Computed values

crystal & case & method & upward displacement of the F atom at 6 fs [Å] & upward displacement of the F atom at 12.54 fs [Å] & upward displacement of the F atom at 18.66 fs [Å] & upward displacement of the F atom at 27.06 fs [Å] & upward displacement of the F atom at 37.56 fs [Å] & upward displacement of the F atom at 49.56 fs [Å] \\
\hline
(100)-oriented Si0.5Ge0.5 (2×1 reconstruction, starting termination of one H per dimer atom, subsequent HF uptake of 0.8 nm⁻²) & recoil ejection of F from the surface, T = 0 K, cell area A = 1.22 nm², E_recoil = 8.212 eV, outward and ⊥ surface, F bound to 1 surface Si, height −0.76 Å relative to the topmost atom, single trajectory & r²SCAN molecular dynamics & 0.54 & 1.07 & 1.50 & 2.01 & 2.53 & 3.00 \\